* amorphous-phase SiO2, θ(F) = 4.1 nm⁻², etch step (*O)2SiF2 + F(g) → (*O)SiF3 + *O• (F• breaking the Si-O back bond, from the Si side), site with one Si atom initially bonded to two F (1.56, 1.58 Å) and two O (1.60, 1.61 Å), 1.45 nm² surface cell: HSE06-D3(BJ)//r²SCAN+rVV10 (remark: not checked against measurements; one patch of a glass that a learned potential made; one site of one small amorphous model; the surface is metastable, as it has a lower form) binding energy of the reactant on the surface before reaction (negative if bound) -0.03 eV, energy change from the separated reactants to the product -0.68 eV
* Si(001)-(2×1) with all other surface sites capped by Cl, reaction C2H2(g) → C2H2* (addition to dangling bonds; one C atom bonds to each site) at the two atoms of one dimer (bare Ge and bare Ge), 2.36 nm² surface cell: RPBE//r²SCAN+rVV10 (remark: not checked against measurements) pre-reaction adsorption energy, negative when bound -0.09 eV, energy change on going from the separated reactants to the product -1.45 eV
* clean Si(001) 2×1, reaction BH3(g) → BH2* + H* (dissociative adsorption; BH2 goes to the As atom and H to the Si atom) at the two atoms of one dimer (bare Si and bare As), 2.36 nm² surface cell: RPBE//r²SCAN+rVV10 (remark: not checked against measurements; the adsorbed state is at another site) pre-reaction adsorption energy, negative when bound -1.68 eV
* hydroxylated monoclinic HfO2(-111) surface with terminal and bridging OH densities of 2.3 and 2.3 nm⁻², respectively, reaction OH* + CF3COOH → O2CCF3* + H2O (surface group's replacement), 1.31 nm² surface cell: rev-vdW-DF2//r²SCAN+rVV10 (remark: not checked against measurements; a more strongly bound state lies off this path) pre-reaction adsorption energy, negative when bound -0.72 eV
* β-Si3N4(0001) without adsorbates, reaction AlMe2(OiPr) → AlMe(OiPr)* + Me* (dissociative adsorption), 1.50 nm² surface cell: r²SCAN+rVV10 (remark: not checked against measurements) pre-reaction adsorption energy, negative when bound -5.40 eV, energy change on going from the separated reactants to the product -6.63 eV, reaction energy relative to the separated reactants, product at the best site found -6.75 eV
* clean GaAs(001)-β2(2×4), reaction In(CH3)3(g) → In(CH3)2* + CH3* (dissociative adsorption; In(CH3)2 goes to the As atom and CH3 to the Ga atom) at a threefold atom at the trench's edge and the dimer atom that it bears (bare Ga and bare As), 2.55 nm² cell: RPBE//r²SCAN+rVV10 (remark: not checked against measurements) pre-reaction adsorption energy, negative when bound 0.20 eV, energy change on going from the separated reactants to the product -0.72 eV
* bare Si(100), with buckled dimers (p(2×2)), reaction MgCp2 → Mg(C5H5)* + C5H5* (dissociative adsorption), 1.18 nm² cell: r²SCAN+rVV10 (remark: not checked against measurements) pre-reaction adsorption energy, negative when bound -1.11 eV, energy change on going from the separated reactants to the product -1.50 eV, reaction energy relative to the separated reactants, product at the best site found -2.14 eV
* H-covered Ge(100)-(2×1) at 1 ML (one H per dimer atom), reaction Ge-H* + WF6 → Ge-WF5* + HF (ligand exchange on a hydrogen-ended surface), 1.28 nm² surface cell: HSE06-D3(BJ)//r²SCAN+rVV10 (remark: not checked against measurements) pre-reaction adsorption energy, negative when bound -0.41 eV, reaction energy with both reactants and products at infinite separation 0.49 eV, pre-desorption reaction energy, from separated reactants to adsorbed products 0.35 eV, desorption energy of the gaseous product 0.14 eV
* amorphous-phase Al2O3, θ(F) = 7.2 nm⁻², ligand transfer F* + SiCl4 → Cl* + SiFCl3, which hands Cl to a top Al atom (originally bonded to 2 O and 2 F), 1.11 nm² surface cell: RPBE//r²SCAN+rVV10 (remark: not checked against measurements; one patch of a glass that a learned potential made; the surface is metastable, as it has a lower form) binding energy of the reactant on the surface before reaction (negative if bound) 0.21 eV, energy of the separated products relative to the separated reactants -0.17 eV, energy of the adsorbed product state with respect to the separated reactants 0.14 eV, product desorption energy -0.32 eV
* hydroxylated monoclinic ZrO2(-111), with 4.5 bridging OH per nm², etch step HF(g) → F (on 1 Zr) + H (on 1 O) (HF splitting its H-F bond, starting over Zr and O), 1.33 nm² surface cell: r²SCAN+rVV10 (remark: not checked against measurements) initial-state adsorption energy Ead (negative for binding) -0.99 eV, E_rxn (product minus isolated reactants) -1.37 eV
* (0001)-oriented 4H-SiC in which every outermost silicon atom carries one hydrogen atom, etch step (*C)3SiH + HF(g) → (*C)3SiF + H2(g) (HF replacing H), 0.98 nm² surface cell: HSE06-D3(BJ)//r²SCAN+rVV10 with a CCSD(T) cluster correction (remark: not checked against measurements; on the hexagonally stacked one of this polytype's two terraces) initial-state adsorption energy Ead (negative for binding) -0.08 eV, E_rxn (non-interacting products minus non-interacting reactants) -1.27 eV, energy change on forming the adsorbed products from the separated reactants -1.32 eV, desorption energy of the gas-phase product 0.04 eV
* H-precovered InN(0001), reaction site excepted, reaction H2(g) + CH3* → H* + CH4(g) (exchange with a surface group; the molecule's H atom bonds to the surface group's C atom, and the rest of the molecule stays on the surface) at a surface In atom, 0.75 ML H coverage, H on an adjacent In, 1.30 nm² surface cell: RPBE//r²SCAN+rVV10 (remark: not checked against measurements) pre-reaction adsorption energy, negative when bound 0.03 eV, reaction energy with both reactants and products at infinite separation -0.42 eV, pre-desorption reaction energy, from separated reactants to adsorbed products -0.30 eV, desorption energy of the gaseous product -0.12 eV